[r2SCAN+rVV10] shorted metal-ferroelectric-metal structure of Pca2_1 Hf0.5Zr0.5O2(001) with Mo(110) as top and bottom electrodes, 8 cation planes thick, ordered alloy, bcc Mo strained to fit the film, single domain, polarization counted from cubic fluorite, with Ge in place of all the outermost cations at its top interface, polarized toward the top interface, planes counted from the interface that the polarization points away from (remark: not checked against measurements; an interface reacted): Fermi-level density of states of cation layer 1 = 0.10 per eV per cation, Fermi-level density of states of cation layer 2 = 0.0060 per eV per cation, Fermi-level density of states of cation layer 3 = 0.00035 per eV per cation, Fermi-level density of states of cation layer 4 = 3.9e-05 per eV per cation, Fermi-level density of states of cation layer 5 = 0.00024 per eV per cation, Fermi-level density of states of cation layer 6 = 0.0017 per eV per cation
[r2SCAN+rVV10] a shorted capacitor of polar (Pca21) ZrO2 (001) between Ti-ended TiN(111) electrodes, 8 cation planes thick, rock-salt TiN strained to fit the film, abrupt single-domain model, polarization counted from cubic fluorite, with 1/2 O removed and 1/2 F added for each outermost cation at its top interface, polarized toward the top interface, planes counted from the interface that the polarization points away from (remark: not checked against measurements): Fermi-level density of states of cation layer 1 = 0.24 per eV per cation, Fermi-level density of states of cation layer 2 = 0.017 per eV per cation, Fermi-level density of states of cation layer 3 = 0.0019 per eV per cation, Fermi-level density of states of cation layer 4 = 0.00031 per eV per cation, Fermi-level density of states of cation layer 5 = 0.00059 per eV per cation, Fermi-level density of states of cation layer 6 = 0.0077 per eV per cation
[r2SCAN+rVV10] a shorted capacitor of polar (Pca21) Hf0.5Zr0.5O2 (001) between Ti-ended TiN(111) electrodes, 8 cation planes thick, ordered alloy, rock-salt TiN strained to fit the film, single domain, polarization counted from cubic fluorite, with Al in place of all the outermost cations and 1/2 O removed for each outermost cation at its top interface, polarized toward the top interface, planes counted from the interface that the polarization points away from (remark: not checked against measurements; an interface reacted): Fermi-level density of states of cation layer 1 = 0.23 per eV per cation, Fermi-level density of states of cation layer 2 = 0.013 per eV per cation, Fermi-level density of states of cation layer 3 = 0.0018 per eV per cation, Fermi-level density of states of cation layer 4 = 0.00020 per eV per cation, Fermi-level density of states of cation layer 5 = 0.00034 per eV per cation, Fermi-level density of states of cation layer 6 = 0.0030 per eV per cation
[r2SCAN+rVV10] shorted MFM stack of RuAl(110)/o-Hf0.5Zr0.5O2(001) (Pca21)/RuAl(110), 8 cation planes thick, ordered alloy, CsCl-type RuAl strained to fit the film, abrupt single-domain model, polarization counted from cubic fluorite, with 1/2 H added for each outermost cation at its top interface, polarized toward the top interface, planes counted from the interface that the polarization points away from (remark: not checked against measurements): Fermi-level density of states of cation layer 1 = 0.060 per eV per cation, Fermi-level density of states of cation layer 2 = 0.0030 per eV per cation, Fermi-level density of states of cation layer 3 = 0.00024 per eV per cation, Fermi-level density of states of cation layer 4 = 1.8e-05 per eV per cation, Fermi-level density of states of cation layer 5 = 3.2e-05 per eV per cation, Fermi-level density of states of cation layer 6 = 0.00039 per eV per cation
[r2SCAN+rVV10] a shorted capacitor of tetragonal (P4mm) PbZr0.5Ti0.5O3 (001) between Rh-ended RhAl(001) electrodes, 16 cation planes thick, ending in (Zr,Ti)O2 below and PbO above, ordered alloy, CsCl-type RhAl strained to fit the film, abrupt single-domain model, polarized away from the top interface, planes counted from the interface that the polarization points away from (remark: not checked against measurements; the electrode is strained by up to 5.2%): Fermi-level density of states of cation layer 1 = 0.11 per eV per cation, Fermi-level density of states of cation layer 2 = 0.019 per eV per cation, Fermi-level density of states of cation layer 3 = 0.0058 per eV per cation, Fermi-level density of states of cation layer 4 = 0.00092 per eV per cation, Fermi-level density of states of cation layer 5 = 0.00026 per eV per cation, Fermi-level density of states of cation layer 6 = 3e-05 per eV per cation
[r2SCAN+rVV10] FE KNbO3 (tetragonal, P4mm, (001) orientation) between the Ir-terminated faces of two IrAl(001) electrodes shorted together, 16 cation planes thick, ending in NbO2 below and KO above, CsCl-type IrAl strained to fit the film, abrupt single-domain model, polarized toward the top interface, reached by spontaneous reversal from the opposite polarity, planes counted from the interface that the polarization points away from (remark: not checked against measurements; the electrode is strained by up to 6.1%): Fermi-level density of states of cation layer 1 = 0.34 per eV per cation, Fermi-level density of states of cation layer 2 = 0.0051 per eV per cation, Fermi-level density of states of cation layer 3 = 0.023 per eV per cation, Fermi-level density of states of cation layer 4 = 0.00045 per eV per cation, Fermi-level density of states of cation layer 5 = 0.0032 per eV per cation, Fermi-level density of states of cation layer 6 = 5.7e-05 per eV per cation